[optB88-vdW//rev-vdW-DF2] an adlayer of PhEt on Ru(10-11), 1.59 nm² cell, PhEt: ethylbenzene (remark: not checked against measurements): ΔE_ads per adsorbate (mean, 0.6 nm^-2, negative = exothermic) = -2.59 eV, ΔE_ads per adsorbate (mean, 1.3 nm^-2, negative = exothermic) = -2.53 eV, ΔE_ads per adsorbate (mean, 1.9 nm^-2, negative = exothermic) = -2.45 eV, ΔE_ads per adsorbate (mean, 2.5 nm^-2, negative = exothermic) = -2.30 eV
[RPBE//rev-vdW-DF2] layer of adsorbed NH₃ on Si/Ti-terminated C54-phase TiSi₂(131) (lattice parameters a < b < c), surface cell area 1.11 nm² (remark: not checked against measurements): ΔE_ads per adsorbate (mean, 0.9 nm^-2, negative = exothermic) = -1.03 eV, ΔE_ads per adsorbate (mean, 3.6 nm^-2, negative = exothermic) = -0.66 eV, ΔE_ads per adsorbate (mean, 5.4 nm^-2, negative = exothermic) = -0.38 eV, ΔE_ads per adsorbate (mean, 6.3 nm^-2, negative = exothermic) = -0.27 eV
[optB88-vdW//rev-vdW-DF2] Ir(111) slab with an AlCl adsorbate layer, surface cell area 1.03 nm² (remark: not checked against measurements; lies above a mixture of thinner and denser layers in rev-vdW-DF2): ΔE_ads per adsorbate (mean, 2.9 nm^-2, negative = exothermic) = -3.55 eV, ΔE_ads per adsorbate (mean, 3.9 nm^-2, negative = exothermic) = -3.54 eV, ΔE_ads per adsorbate (mean, 4.8 nm^-2, negative = exothermic) = -3.54 eV, ΔE_ads per adsorbate (mean, 6.8 nm^-2, negative = exothermic) = -3.60 eV
[RPBE//rev-vdW-DF2] layer of adsorbed CH₃ on silicon-terminated Mo₅Si₃ (110), surface cell area 1.01 nm² (remark: not checked against measurements): ΔE_ads per adsorbate (mean, 10.9 nm^-2, negative = exothermic) = -1.13 eV
[optB88-vdW//rev-vdW-DF2] adsorbed C₆H₆ layer on Mo–N-terminated β-phase Mo₂N(001), surface cell area 1.62 nm² (remark: not checked against measurements; at best metastable in rev-vdW-DF2; a forced packing, past saturation): ΔE_ads per adsorbate (mean, 3.1 nm^-2, negative = exothermic) = -1.39 eV, ΔE_ads per adsorbate (mean, 3.7 nm^-2, negative = exothermic) = -0.40 eV
[optB88-vdW//rev-vdW-DF2] layer of surface-bound PF₃ on (010)-oriented NiSi with nickel–silicon termination (unit cell with b < a < c), surface cell area 1.16 nm² (remark: not checked against measurements; the surface itself rearranges; at best metastable in rev-vdW-DF2; a forced packing, past saturation): ΔE_ads per adsorbate (mean, 6.9 nm^-2, negative = exothermic) = -0.40 eV
[rev-vdW-DF2] an adlayer of AlF on Rh(211), 1.07 nm² cell (remark: not checked against measurements): ΔE_ads per adsorbate (mean, 0.9 nm^-2, negative = exothermic) = -3.83 eV, ΔE_ads per adsorbate (mean, 5.6 nm^-2, negative = exothermic) = -4.01 eV, ΔE_ads per adsorbate (mean, 11.2 nm^-2, negative = exothermic) = -3.78 eV
[r²SCAN+rVV10//rev-vdW-DF2] an adlayer of CO on Al/Sc-terminated Al3Sc(111), 1.16 nm² cell (remark: not checked against measurements): ΔE_ads per adsorbate (mean, 3.4 nm^-2, negative = exothermic) = -1.14 eV, ΔE_ads per adsorbate (mean, 5.2 nm^-2, negative = exothermic) = -1.10 eV, ΔE_ads per adsorbate (mean, 6.9 nm^-2, negative = exothermic) = -1.04 eV, ΔE_ads per adsorbate (mean, 8.6 nm^-2, negative = exothermic) = -0.96 eV, ΔE_ads per adsorbate (mean, 10.3 nm^-2, negative = exothermic) = -0.90 eV
[r²SCAN+rVV10//rev-vdW-DF2] (112) facet of tetragonal WSi₂, Si-terminated, with adsorbed CH₃, surface cell area 1.24 nm² (remark: not checked against measurements; the surface itself rearranges): ΔE_ads per adsorbate (mean, 6.4 nm^-2, negative = exothermic) = -2.38 eV, ΔE_ads per adsorbate (mean, 8.0 nm^-2, negative = exothermic) = -2.16 eV, ΔE_ads per adsorbate (mean, 9.6 nm^-2, negative = exothermic) = -1.98 eV
[rev-vdW-DF2] layer of Zn adatoms on the (110) surface of Mo, surface cell area 1.12 nm² (remark: not checked against measurements; lies above a mixture of thinner and denser layers in rev-vdW-DF2): ΔE_ads per adsorbate (mean, 2.7 nm^-2, negative = exothermic) = -1.57 eV, ΔE_ads per adsorbate (mean, 5.3 nm^-2, negative = exothermic) = -1.66 eV, ΔE_ads per adsorbate (mean, 8.0 nm^-2, negative = exothermic) = -1.71 eV, ΔE_ads per adsorbate (mean, 10.7 nm^-2, negative = exothermic) = -1.76 eV
[r²SCAN+rVV10//rev-vdW-DF2] layer of adsorbed PF₃ on silicon-terminated Mo₃Si (110), surface cell area 1.35 nm² (remark: not checked against measurements): ΔE_ads per adsorbate (mean, 5.2 nm^-2, negative = exothermic) = -1.49 eV, ΔE_ads per adsorbate (mean, 5.9 nm^-2, negative = exothermic) = -1.45 eV
[r²SCAN+rVV10//rev-vdW-DF2] an adlayer of PF3 on Si-terminated CoSi2(111), 1.12 nm² cell (remark: not checked against measurements): ΔE_ads per adsorbate (mean, 0.9 nm^-2, negative = exothermic) = -1.69 eV, ΔE_ads per adsorbate (mean, 1.8 nm^-2, negative = exothermic) = -1.68 eV, ΔE_ads per adsorbate (mean, 2.7 nm^-2, negative = exothermic) = -1.65 eV, ΔE_ads per adsorbate (mean, 3.6 nm^-2, negative = exothermic) = -1.43 eV, ΔE_ads per adsorbate (mean, 4.5 nm^-2, negative = exothermic) = -1.25 eV
[r²SCAN+rVV10//rev-vdW-DF2] layer of Zn adatoms on the (110) surface of W, surface cell area 1.14 nm² (remark: not checked against measurements): ΔE_ads per adsorbate (mean, 0.9 nm^-2, negative = exothermic) = -1.99 eV, ΔE_ads per adsorbate (mean, 14.1 nm^-2, negative = exothermic) = -2.52 eV, ΔE_ads per adsorbate (mean, 17.6 nm^-2, negative = exothermic) = -2.27 eV, ΔE_ads per adsorbate (mean, 18.4 nm^-2, negative = exothermic) = -2.22 eV
[r²SCAN+rVV10//rev-vdW-DF2] Co(0001) slab with a PF₃ adsorbate layer, surface cell area 0.85 nm² (remark: not checked against measurements; its magnetic state may differ from rev-vdW-DF2's): ΔE_ads per adsorbate (mean, 5.9 nm^-2, negative = exothermic) = -1.43 eV
[optB88-vdW//rev-vdW-DF2] an adlayer of CH3 on Ni(111), 0.85 nm² cell (remark: not checked against measurements): ΔE_ads per adsorbate (mean, 1.2 nm^-2, negative = exothermic) = -2.07 eV, ΔE_ads per adsorbate (mean, 3.5 nm^-2, negative = exothermic) = -2.04 eV, ΔE_ads per adsorbate (mean, 4.7 nm^-2, negative = exothermic) = -2.02 eV, ΔE_ads per adsorbate (mean, 5.9 nm^-2, negative = exothermic) = -1.97 eV, ΔE_ads per adsorbate (mean, 7.1 nm^-2, negative = exothermic) = -1.92 eV, ΔE_ads per adsorbate (mean, 8.3 nm^-2, negative = exothermic) = -1.89 eV
[r²SCAN+rVV10//rev-vdW-DF2] adlayer of NH₃ on the Si termination of MnP-type RhSi(011) in the b < a < c setting, surface cell area 1.58 nm² (remark: not checked against measurements): ΔE_ads per adsorbate (mean, 0.6 nm^-2, negative = exothermic) = -1.31 eV, ΔE_ads per adsorbate (mean, 2.5 nm^-2, negative = exothermic) = -1.12 eV, ΔE_ads per adsorbate (mean, 3.8 nm^-2, negative = exothermic) = -0.90 eV
[r²SCAN+rVV10//rev-vdW-DF2] an adlayer of NO on Si-terminated NiSi2(111), 1.15 nm² cell (remark: not checked against measurements; the surface itself rearranges; at best metastable in rev-vdW-DF2; may be too high, as it was run without spin): ΔE_ads per adsorbate (mean, 7.8 nm^-2, negative = exothermic) = -2.07 eV, ΔE_ads per adsorbate (mean, 8.7 nm^-2, negative = exothermic) = -2.06 eV
[rev-vdW-DF2] an adlayer of AlF on Al/Co-terminated CoAl(110), 0.91 nm² cell (remark: not checked against measurements; the surface itself rearranges): ΔE_ads per adsorbate (mean, 15.4 nm^-2, negative = exothermic) = -1.95 eV
[optB88-vdW//rev-vdW-DF2] surface-bound C₂H₄ on the mixed Al/Rh-terminated (110) plane of RhAl, surface cell area 1.01 nm² (remark: not checked against measurements; a forced packing, past saturation): ΔE_ads per adsorbate (mean, 6.9 nm^-2, negative = exothermic) = -0.36 eV, ΔE_ads per adsorbate (mean, 7.9 nm^-2, negative = exothermic) = -0.02 eV
[r²SCAN+rVV10//rev-vdW-DF2] θ-CuAl₂(001) slab with Al termination and a NO adsorbate layer, surface cell area 1.46 nm² (remark: not checked against measurements; the surface itself rearranges; lies above a mixture of thinner and denser layers in rev-vdW-DF2): ΔE_ads per adsorbate (mean, 4.1 nm^-2, negative = exothermic) = -3.88 eV
[r²SCAN+rVV10//rev-vdW-DF2] an adlayer of NH3 on Co/Si-terminated CoSi(100), 1.17 nm² cell (remark: not checked against measurements; the slab's lower magnetic state isn't used): ΔE_ads per adsorbate (mean, 0.9 nm^-2, negative = exothermic) = -1.38 eV, ΔE_ads per adsorbate (mean, 3.4 nm^-2, negative = exothermic) = -1.19 eV, ΔE_ads per adsorbate (mean, 5.1 nm^-2, negative = exothermic) = -1.05 eV
[rev-vdW-DF2] an adlayer of chd on Ru/Si-terminated CsCl-type RuSi(110), 0.97 nm² cell, chd: 1,3-cyclohexadiene (remark: not checked against measurements): ΔE_ads per adsorbate (mean, 1.0 nm^-2, negative = exothermic) = -1.53 eV, ΔE_ads per adsorbate (mean, 2.1 nm^-2, negative = exothermic) = -1.38 eV, ΔE_ads per adsorbate (mean, 3.1 nm^-2, negative = exothermic) = -0.86 eV
[optB88-vdW//rev-vdW-DF2] an adlayer of cod on Cu(111), 1.41 nm² cell, cod: 1,5-cyclooctadiene (remark: not checked against measurements): ΔE_ads per adsorbate (mean, 0.7 nm^-2, negative = exothermic) = -0.87 eV
[optB88-vdW//rev-vdW-DF2] (112) facet of tetragonal MoSi₂, Si-terminated, with adsorbed NO, surface cell area 1.24 nm² (remark: not checked against measurements; the surface itself rearranges; at best metastable in rev-vdW-DF2): ΔE_ads per adsorbate (mean, 6.5 nm^-2, negative = exothermic) = -2.70 eV